{"compound": "methylated amorphous SiO2 (a model of SiOCH), with 2.8 Si-CH3 and 1.4 OH per nm²", "system": "(ethylcyclopentadienyl)(pyrrolyl)ruthenium adsorbed on a full inhibitor layer of bis(dimethylamino)dimethylsilane (bound by SiMe2(NMe2)2 + H* → SiC4H12N* + C2H7N; 0.7 per nm²), 1.45 nm² cell, gas at 10 Pa", "method": "transition-state theory on ωB97M-V//r²SCAN+rVV10", "remark": "not checked against measurements; one patch of a glass that a learned potential made; the slab may have a lower form; with estimated vibrations", "log10 θ_eq of the intact molecule at 250 °C, neglecting reactions": -7.3}
{"compound": "a-Si3N4 with 4.3 NH2/nm² and 4.3 NH/nm²", "system": "HfCl4 adsorbed on a full inhibitor layer of pivalic acid (bound by tBuCOOH + NH2* → C5H9O2* + NH3; 3.4 per nm²), 10 Pa gas pressure, 1.16 nm² cell", "method": "transition-state theory on ωB97M-V//r²SCAN+rVV10", "remark": "not checked against measurements; one patch of a glass that a learned potential made; the slab has a lower form; with estimated vibrations", "log10 θ_eq of the intact molecule at 250 °C, neglecting reactions": -9.2}
{"compound": "TiN(111), with a full layer of O in the places of the next N, and H on one O in three", "system": "tetrakis(dimethylamido)molybdenum adsorbed, 0.93 nm² cell, gas at 10 Pa", "method": "transition-state theory on r²SCAN+rVV10", "remark": "not checked against measurements; a lower, reacted state exists", "log10 θ_eq of the intact molecule at 250 °C, neglecting reactions": -3.5}
{"compound": "bare (110) face of tungsten", "system": "methoxo(methyl)bis(methylcyclopentadienyl)hafnium adsorbed on a full inhibitor layer of butylphosphonic acid (bound by BuPO3H2 → PC4H10O3* + ½ H2; 5.4 per nm²), 10 Pa gas pressure, 1.48 nm² cell", "method": "transition-state theory on r²SCAN+rVV10", "remark": "not checked against measurements; with estimated vibrations", "log10 θ_eq of the intact molecule at 250 °C, neglecting reactions": -9.8}
{"compound": "bare (0001) face of ruthenium", "system": "tricarbonyl(2,3-dimethylbutadiene)ruthenium adsorbed on a full inhibitor layer of (dimethylamino)trimethylsilane (bound by SiMe3(NMe2) → SiC5H14N* + ½ H2; 1.9 per nm²), less one molecule per cell,, 10 Pa gas pressure, 1.57 nm² cell", "method": "transition-state theory on rev-vdW-DF2//r²SCAN+rVV10", "remark": "not checked against measurements; with estimated vibrations", "log10 θ_eq of the intact molecule at 250 °C, neglecting reactions": 0.0}
{"compound": "bare Cu(111)", "system": "diethyl sulfide adsorbed, 0.88 nm² cell, gas at 10 Pa", "method": "transition-state theory on rev-vdW-DF2//r²SCAN+rVV10", "remark": "this method missed its lab check on desorption", "log10 θ_eq of the intact molecule at 250 °C, neglecting reactions": -3.9}